Simulation summary

At the HSE06 on r2SCAN+rVV10 geometries level, Ca/Zr co-doped zinc-blende AlN (8.33% Ca and 8.33% Zr, as fractions of cation sites) (0 GPa, Al₄₀Ca₄Zr₄N₄₈ quasirandom supercell, single configuration) (remark: this method missed its lab check) shows a calculated band gap (counting any defect levels) of 3.05 eV.
According to DFT-HSE06, tetragonal (P42/nmc) ZrO2 with In on 12.5% of the cation sites and Nb on 12.5% of the cation sites (stress-free, one quasi-random Zr24In4Nb4O64 cell) (remark: not checked against measurements; the tetragonal cell is distorted, and is tetragonal only on average) has a calculated band gap (counting any defect levels) of 5.08 eV.
According to HSE06 on r2SCAN+rVV10 geometries, wurtzite GaN doped with 8.33% Sc on the cation sites (film orientation (0001), biaxial strain -3%, one Ga₄₄Sc₄N₄₈ SQS, switching path: uniform, via layered hexagonal) has a calculated band gap (at the transition state) of 2.98 eV.
According to HSE06 on r2SCAN+rVV10 geometries, polar orthorhombic (Pca21) HfO2 with Sc on 12.5% of the cation sites and compensating vacancies on 3.12% of the O sites ((111) film at +2% biaxial strain, one quasi-random Hf28Sc4O62 cell) (remark: not checked against measurements) has a calculated band gap (counting any defect levels) of 5.20 eV.
According to HSE06 on r2SCAN+rVV10 geometries, polar orthorhombic ZrO₂ (space group 29) with cation-site La at 6.25% and compensating O vacancies on 1.56% of the O sublattice ((111) thin film under +2% biaxial strain, one quasirandom Zr₃₀La₂O₆₃ supercell) (remark: not checked against measurements) has a calculated band gap (counting any defect levels) of 4.95 eV.
According to DFT-HSE06, monoclinic (P21/c) HfO2 with Sc on 6.25% of the cation sites and F on 3.12% of the anion sites (stress-free, one quasi-random Hf30Sc2O62F2 cell) (remark: not checked against measurements) has a calculated band gap (counting any defect levels) of 5.78 eV.
According to HSE06 on r2SCAN+rVV10 geometries, the 8-formula-unit cell of α-PbO₂-phase TiO₂ containing 1 Al and 1 P in place of Ti atoms (minimum-energy configuration among those examined, symmetry C2, at zero applied stress) (remark: not checked against measurements; the α-PbO2-type cell's phonons weren't tested) has a calculated band gap of 3.99 eV.
At the DD-PBE0 on r2SCAN+rVV10 geometries level, (Ta, N) co-doped rutile TiO₂ with 1 Ta replacing Ti and 1 N replacing O in 16 formula units (lowest-energy arrangement identified, zero stress, space group Cm (No. 8)) (remark: not checked against measurements) shows a calculated band gap of 2.83 eV.
At the HSE06 on r2SCAN+rVV10 geometries level, the antipolar Pbca phase of Hf₀.₅Zr₀.₅O₂ with Er substituted on 6.25% of the cation sites and 1.56% of the O sites vacant for charge compensation (0 GPa, Hf₁₅Zr₁₅Er₂O₆₃ quasirandom supercell, single configuration) (remark: not checked against measurements; 4f levels left out) shows a calculated band gap (counting any defect levels) of 5.03 eV.
At the DFT-HSE06 level, wurtzite Al0.67Sc0.33N with Mg on 2.08% of the cation sites and Hf on 2.08% of the cation sites (stress-free, one quasi-random Al30Sc16HfMgN48 cell) (remark: this method missed its lab check) shows a calculated band gap (counting any defect levels) of 4.64 eV.
At the r2SCAN+rVV10 level, a 4-layer MoSe₂ slab with stacking order AbA-BcB-AbA-BaB (registry given bottom first, anions in caps) (remark: not checked against measurements) shows a calculated band gap of 1.12 eV.
According to HSE06 on r2SCAN+rVV10 geometries, monoclinic Hf₀.₅Zr₀.₅O₂, space group P21/c, with Ti substituted on 6.25% of the cation sublattice (film constrained in plane to the (111) net of the polar phase, biaxially strained by +1%, own lowest-energy orientation, alloy modeled by one Hf₁₅Zr₁₅Ti₂O₆₄ SQS) (remark: not checked against measurements) has a calculated band gap (counting any defect levels) of 4.92 eV.
According to HSE06 on r2SCAN+rVV10 geometries, t-Hf₀.₅Zr₀.₅O₂ (space group P42/nmc) co-doped with 6.25% Y and 3.12% Ce on cation sites plus 1.56% compensating V_O per O site (0 GPa, Zr₁₅Hf₁₄Y₂CeO₆₃ quasirandom supercell, single configuration) (remark: not checked against measurements) has a calculated band gap (counting any defect levels) of 3.97 eV.
At the DFT-r2SCAN level, Hf₀.₅Zr₀.₅O₂ with the monoclinic P21/c crystal structure (film constrained in plane to the (001) net of the polar phase, biaxially strained by +2%, own lowest-energy orientation, alloy modeled by one Hf₁₆Zr₁₆O₆₄ SQS) (remark: not checked against measurements) shows a calculated band gap of 4.34 eV.
At the HSE06 on r2SCAN+rVV10 geometries level, wurtzite GaN doped with 33.3% Y on the cation sites ((0001) film, εxx = εyy = 0%, single SQS cell (Ga₃₂Y₁₆N₄₈), lowest unconstrained switching pathway found, 48 f.u. switched) shows a calculated band gap (at the transition state) of 2.79 eV.
At the HSE06 on r2SCAN+rVV10 geometries level, monoclinic (P21/c) ZrO2 with Lu on 6.25% of the cation sites and compensating vacancies on 1.56% of the O sites (clamped to the polar phase's (001) plane at -2% biaxial strain, in its own lowest orientation, one quasi-random Zr30Lu2O63 cell) (remark: not checked against measurements) shows a calculated band gap (counting any defect levels) of 5.10 eV.
According to DFT-r2SCAN, the layered hexagonal polymorph of ZnO (kept unbuckled) with magnesium on 25% of all metal sites and every other basal plane left dopant-free (Zn₃₆Mg₁₂O₄₈ cell at its equilibrium lattice parameters) (remark: the same calculation in HSE06 missed its lab check) has a calculated band gap (counting any defect levels) of 1.67 eV.
According to HSE06 on r2SCAN+rVV10 geometries, t-phase Hf₀.₅Zr₀.₅O₂ (space group P42/nmc) with 6.25 cation% Si (film constrained in plane to the (001) net of the polar phase, biaxially strained by +2%, own lowest-energy orientation, alloy modeled by one Hf₁₅Zr₁₅Si₂O₆₄ SQS) (remark: not checked against measurements; the tetragonal cell is distorted, and is tetragonal only on average) has a calculated band gap (counting any defect levels) of 5.72 eV.
At the HSE06 on r2SCAN+rVV10 geometries level, wurtzite AlN doped with 2.08% B on the cation sites (stress-free, one Al₄₇BN₄₈ SQS, most favourable unconstrained ferroelectric reversal path identified in a cell of 48 f.u.) shows a calculated band gap (at the transition state) of 5.16 eV.
At the r2SCAN+rVV10 level, polar orthorhombic Hf₀.₅Zr₀.₅O₂ (space group 29) with cation-site La at 6.25% and compensating O vacancies on 1.56% of the O sublattice (film constrained in plane to the (111) net of the polar phase, biaxially strained by -1%, own lowest-energy orientation, alloy modeled by one Hf₁₅Zr₁₅La₂O₆₃ SQS) (remark: not checked against measurements) shows a calculated band gap (counting any defect levels) of 3.95 eV.
According to HSE06 on r2SCAN+rVV10 geometries, wurtzite GaN with Zn on 12.5% of the cation sites and Zr on 12.5% of the cation sites (stress-free, one quasi-random Ga36Zn6Zr6N48 cell, uniform polarization reversal through the layered hexagonal structure) has a calculated band gap (at the transition state) of 2.23 eV.
According to r2SCAN+rVV10, h-BN-like ZnO with 2.08% Ti and 2.08% compensating vacancies on the cation sublattice, constrained to be planar (0 GPa, Zn₄₆TiO₄₈ quasirandom supercell, single configuration) (remark: the same calculation in HSE06 missed its lab check) has a calculated band gap (counting any defect levels) of 1.25 eV.
According to HSE06 on r2SCAN+rVV10 geometries, a 5-layer stack of WS2 in AbA CaC BcB CbC BaB stacking (registry given bottom first, anions in caps) (remark: not checked against measurements) has a calculated band gap of 1.69 eV.
According to DFT (LDA), (Al, Ta) co-doped monoclinic HfO₂ (P21/c) with 3.12% Al and 3.12% Ta on the cation sites (0 GPa, Hf₃₀AlTaO₆₄ quasirandom supercell, single configuration) (remark: not checked against measurements) has a calculated band gap (counting any defect levels) of 3.60 eV.
According to DFT-HSE06, wz-ZnO with 6.25% of the O sites vacant and no compensating defects (Zn₄₈O₄₅ cell at its equilibrium lattice parameters) (remark: this method missed its lab check) has a calculated band gap (counting any defect levels) of 2.78 eV.
According to DFT-HSE06, wurtzite ZnO doped with In (12.5% of cation sites), charge-compensated by cation vacancies (6.25% of cation sites) (0 GPa, Zn₃₉In₆O₄₈ quasirandom supercell, single configuration) (remark: this method missed its lab check) has a calculated band gap (counting any defect levels) of 2.19 eV.
According to HSE06 on r2SCAN+rVV10 geometries, h-BN-like Al₀.₈₃Sc₀.₁₇N with 8.33% Lu substitution on the cation sublattice, layers constrained to be planar (0 GPa, Al₃₆Sc₈Lu₄N₄₈ quasirandom supercell, single configuration) (remark: this method missed its lab check) has a calculated band gap (counting any defect levels) of 3.07 eV.
According to HSE06 on r2SCAN+rVV10 geometries, dysprosium-doped AlN, rocksalt phase, doping level 33.3% of cation sites (0 GPa, Al₃₂Dy₁₆N₄₈ quasirandom supercell, single configuration) (remark: this method missed its lab check; 4f levels left out) has a calculated band gap (counting any defect levels) of 2.68 eV.
At the DFT-HSE06 level, tetragonal (P42/nmc) HfO2 with Al on 6.25% of the cation sites and Ta on 6.25% of the cation sites (stress-free, one quasi-random Hf28Al2Ta2O64 cell) (remark: not checked against measurements; the tetragonal cell is distorted, and is tetragonal only on average) shows a calculated band gap (counting any defect levels) of 5.52 eV.
At the DFT-r2SCAN level, h-BN-like GaN with 8.33% La substitution on the cation sublattice, layers constrained to be planar (lattice-matched in plane to wurtzite (0001), biaxially strained by +3%, one SQS supercell (Ga₄₄La₄N₄₈)) (remark: the same calculation in HSE06 missed its lab check) shows a calculated band gap (counting any defect levels) of 1.74 eV.
At the r2SCAN+rVV10 level, rock salt AlN with Y on 33.3% of the cation sites (stress-free, one quasi-random Al32Y16N48 cell) (remark: the same calculation in HSE06 missed its lab check) shows a calculated band gap (counting any defect levels) of 2.18 eV.
At the DFT-PBEsol level, polar orthorhombic HfO₂ (space group 29) with cation-site Gd at 6.25% and compensating O vacancies on 1.56% of the O sublattice ((001) thin film under +1% biaxial strain, one quasirandom Hf₃₀Gd₂O₆₃ supercell) (remark: not checked against measurements; 4f levels left out) shows a calculated band gap (counting any defect levels) of 3.40 eV.